the reaction MoO2(CH3)F* + H* → MoO2F* + CH4* on Mo(110) was studied in rev-vdW-DF2 (remark: this method puts whole depositions too far uphill), where its reaction energy with each species adsorbed separately equals 0.24 eV. decomposition of adsorbed CCHCHC(C)C to adsorbed CCHCHCC and adsorbed atomic carbon on the Ru(10-15) surface was studied in rev-vdW-DF2 (remark: not checked against measurements), where its reaction energy with each species adsorbed separately equals -0.98 eV. Within optB88-vdW//rev-vdW-DF2, CH3CH(CH3)O(a) → CH3C(CH3)O(a) + H(a) on the Rh(111) facet (remark: not checked against measurements) is found to have a reaction energy with each species adsorbed separately of -0.01 eV. Within optB88-vdW//r2SCAN+rVV10, the reaction O-H* + Si3H8 → O-SiH2(SiH3)* + SiH4 on model SiOCH: methylated a-SiO2, 2.8 Si-CH3 nm⁻², 1.4 OH nm⁻² (1.45 nm² cell) (remark: not checked against measurements; one patch of a glass that a learned potential made; the slab may have a lower form) is found to have a reaction energy to the adsorbed products, relative to the separated reactants of -1.46 eV, a ΔE, separated reactants → separated products of -1.25 eV and a gaseous product desorption energy of 0.21 eV. Within RPBE//rev-vdW-DF2, CH3CH(CH3)O* + N2H4* → CH3CH(CH3)OH* + NH2NH* on TiN(100) (N/Ti termination) (remark: not checked against measurements) is found to have a reaction energy with each species adsorbed separately of 0.56 eV. Within rev-vdW-DF2, the reaction C6H6* + O* → cyclo[CCHCHCHCHCH]* + OH* on Ir(111) (remark: not checked against measurements) is found to have a reaction energy with each species adsorbed separately of 0.82 eV. Within rev-vdW-DF2, the reaction CO* → C* + O* on Al/Ir-terminated IrAl(110) (remark: not checked against measurements) is found to have a reaction energy with each species adsorbed separately of 1.50 eV. Within rev-vdW-DF2//r2SCAN+rVV10, the reaction C6H9* + H2 → hexyne + H* at a full inhibitor layer of 3-hexyne (bound by hexyne → C6H9* + ½ H2; 3.4 per nm²) on bare tungsten(110) (1.48 nm² cell) (remark: r2SCAN+rVV10 missed its lab check on layers' densities and losses) is found to have a reaction energy to the adsorbed products, relative to the separated reactants of -1.12 eV, a ΔE, separated reactants → separated products of 2.62 eV and a gaseous product desorption energy of 3.74 eV. Within RPBE//r2SCAN+rVV10, the ligand transfer Cl* + BBr3 → Br* + BClBr2, which hands Br to a top Hf atom (originally bonded to 4 O and 3 Cl) on chlorine-terminated m-HfO2(-111) with a Cl surface density of 9.2 nm⁻² (1.31 nm² cell) (remark: not checked against measurements; a far lower form of the product probably exists; includes the strain of a crowded layer) is found to have an E_rxn, isolated reactants to isolated products of 0.01 eV, a ΔE_rxn (separated reactants → adsorbed products, before desorption) of 0.21 eV and an energy change on desorption of the gaseous product of -0.19 eV. Within r2SCAN+rVV10//rev-vdW-DF2, N(CH3)2(ads) → CH3NCH2(ads) + H(ads) on C54-TiSi2(131) (Si/Ti termination, a < b < c) (remark: not checked against measurements) is found to have a reaction energy with each species adsorbed separately of -0.08 eV.